r2SCAN predicts that Ti5MnRh4 (P4/mmm) has an E_form of -0.7 eV per atom.
r2SCAN predicts that a bismuth-on-scandium substitution (BiSc) in Sc4ZrN4 (I4/m) (site fraction 1/16) has a lattice parameter along the a axis of 7.259 Å, a c-axis length of 4.533 Å, an average distance from the impurity site to the 5 nearest atoms of 2.506 Å and a relative change in volume per atom of 2.590 %.